formula, space group, functional, result, expt.
CuAu-ordered CuInTe2, -, r2SCAN+rVV10, density ρ 6.02 g/cm3; formation energy ΔE_cp relative to the most competing phases -25 meV/atom; cohesive energy 3.26 eV per atom, "CuInTe2 (I-42d): cohesive energy 2.78 eV per atom (heat of atomization); CuInTe2 (chalcopyrite, I-42d): density 6.1 g/cm³"
ordered Hg0.125Zn0.875In2O4, P-43m, r2SCANh, density ρ 6.98 g/cm3; formation energy ΔE_cp relative to the most competing phases 34 meV/atom, -